- Na2WO4 [Fd-3m]: DFT (r2SCAN) ⟨V_Bader⟩(Na) 8.1 Å^3, ⟨V_Bader⟩(W) 11.3 Å^3, ⟨V_Bader⟩(O) 16.6 Å^3
- ferroelectric LiTaO3 [R3c]: DFT (r2SCAN) ⟨V_Bader⟩(Li) 3.1 Å^3, ⟨V_Bader⟩(Ta) 9.0 Å^3, ⟨V_Bader⟩(O) 13.5 Å^3
- C11H14Ag2I3NS2 [P-1]: r²SCAN+rVV10 ⟨V_Bader⟩(Ag) 21.9 Å^3, ⟨V_Bader⟩(C) 10.1 Å^3, ⟨V_Bader⟩(N) 10.8 Å^3, ⟨V_Bader⟩(H) 6.6 Å^3, ⟨V_Bader⟩(S) 23.5 Å^3, ⟨V_Bader⟩(I) 45.7 Å^3
- intermetallic Ca2PtGa6 [P-3m1]: DFT (r2SCAN) ⟨V_Bader⟩(Ca) 13.8 Å^3, ⟨V_Bader⟩(Pt) 26.2 Å^3, ⟨V_Bader⟩(Ga) 19.3 Å^3